MoPt3 (space group I4/mmm), (100) surface, 7.7 Å film
functional: HSE06 hybrid DFT
density of states within about 0.2 eV of the Fermi level: 0.373 states/eV per atom

monoclinic CoPdNi (space group C2/m, No. 12)
functional: LDA+SOC
density of states within about 0.2 eV of the Fermi level: 1.041 states/eV per atom
largest spin moment on one atom: 1.787 μB
largest orbital moment on one atom, in size: 0.071 μB

(110) cubic Ti₂MoAu surface (space group Fm-3m, No. 225), 11.1 Å thick film
functional: TM
density of states within about 0.2 eV of the Fermi level: 0.826 states/eV per atom

Y₆MnSn₂, thin (10-10)-oriented layer, ca. 14 Å thick, in the ordered crystal's own setting
functional: DFT (PBEsol)
density of states within about 0.2 eV of the Fermi level: 0.924 states/eV per atom
largest spin moment on one atom: 2.511 μB

CaLaSe2 (space group I41/amd), (001) surface, 8.9 Å film
functional: HSE06 hybrid DFT
remark: doubtful: the k-mesh, or the interpolation on it, may be too coarse
density of states within about 0.2 eV of the Fermi level: 0.237 states/eV per atom

SrLa4Ag5, (110) film, about 8 Å thick
functional: r2SCAN meta-GGA
density of states within about 0.2 eV of the Fermi level: 1.009 states/eV per atom

tetragonal Sc₅Rh₄Sn (space group P4/mmm, No. 123)
functional: DFT (PBEsol)
density of states within about 0.2 eV of the Fermi level: 0.383 states/eV per atom
shear modulus (Hill average): 52.28 GPa
Young's modulus (Hill average): 137.1 GPa
elastic constant C11: 227.8 GPa
elastic constant C12: 60.63 GPa
elastic constant C13: 82.77 GPa

(100) orthorhombic Ba₃Al₂Sn₂ surface (space group Immm, No. 71), 11.4 Å thick film
functional: DFT (PBEsol)
density of states within about 0.2 eV of the Fermi level: 1.013 states/eV per atom

(100) tetragonal NbSn₂ surface (space group I4/mmm, No. 139), 5.4 Å thick film
functional: r2SCAN+SOC
density of states within about 0.2 eV of the Fermi level: 0.649 states/eV per atom

tetragonal CaIrGa₃ (space group I4mm, No. 107)
functional: optB88-vdW
density of states within about 0.2 eV of the Fermi level: 0.478 states/eV per atom

(0001) rhombohedral Pd₃Se₂ surface (space group R32, No. 155), 10.4 Å thick film
functional: r2SCAN meta-GGA
density of states within about 0.2 eV of the Fermi level: 0.691 states/eV per atom

(110) inverse Heusler Mn₂CoGa surface (space group F-43m, No. 216), 4.0 Å thick film
functional: HSE06 hybrid DFT
density of states within about 0.2 eV of the Fermi level: 0.330 states/eV per atom
spin polarisation near the Fermi level: -9.47 %
largest spin moment on one atom: 4.244 μB

Au2InSn (space group R3m), (11-20) surface, 7.9 Å film
functional: DFT-LDA
density of states within about 0.2 eV of the Fermi level: 0.394 states/eV per atom

(110) tetragonal Fe₃Co₂ surface (space group P4/mmm, No. 123), 4.0 Å thick film
functional: DFT (PBEsol)
density of states within about 0.2 eV of the Fermi level: 0.947 states/eV per atom
largest spin moment on one atom: 2.827 μB

(11-20) rhombohedral Sc₂SiS surface (space group R-3m, No. 166), 7.4 Å thick film
functional: DFT (PBEsol)
density of states within about 0.2 eV of the Fermi level: 0.543 states/eV per atom

NbCo2Al3 (space group P4/mmm), (110) surface, 6.0 Å film
functional: HSE06 hybrid DFT
density of states within about 0.2 eV of the Fermi level: 0.525 states/eV per atom